Simulation summary

AsIn₂P in P2₁3, cubic
functional: PET-OMat-S (machine-learned potential)
Vickers hardness predicted by an empirical model: 3.852 GPa